Calculated properties

Co monomer on a monolayer of Mo strained pseudomorphically to Ta(110)
functional: r²SCAN+rVV10
remark: this method missed its lab check on metal adatoms; the added element's arrangement is assumed
adsorption energy from the free atom (negative if bound): -4.037 eV

single molybdenum adatom on Ru(0001) whose surface layer is a quarter Mn
functional: RPBE
remark: the same calculation in r2SCAN+rVV10 missed its lab check on metal adatoms; the added element's arrangement is assumed
adsorption energy from the free atom (negative if bound): -4.936 eV

single ruthenium adatom on Mo(110) whose surface layer is a quarter Sb
functional: RPBE
remark: the same calculation in r2SCAN+rVV10 missed its lab check on metal adatoms; the adatom is partly embedded, or the surface buckles under it; the added element's arrangement is assumed
adsorption energy from the free atom (negative if bound): -4.840 eV

single molybdenum adatom on W(110) whose surface layer is a quarter Ga
functional: PBEsol
remark: the same calculation in r2SCAN+rVV10 missed its lab check on metal adatoms; the added element's arrangement is assumed
adsorption energy from the free atom (negative if bound): -5.789 eV

single ruthenium adatom on Cu(100) whose surface layer is a quarter Ni
functional: PBEsol
remark: the same calculation in r2SCAN+rVV10 missed its lab check on metal adatoms; the added element's arrangement is assumed
adsorption energy from the free atom (negative if bound): -4.901 eV

a single Mo adatom on Ir(111) under 3% of biaxial tension
functional: r²SCAN+rVV10
remark: this method missed its lab check on metal adatoms; the program warned about an electronic state
adsorption energy from the free atom (negative if bound): -5.416 eV

lone Rh adatom on an Au-doped Rh(111) surface (1/4 of top-layer sites substituted)
functional: PBEsol
remark: the same calculation in r2SCAN+rVV10 missed its lab check on metal adatoms; functionals disagree on its spin; the added element's arrangement is assumed
adsorption energy from the free atom (negative if bound): -4.949 eV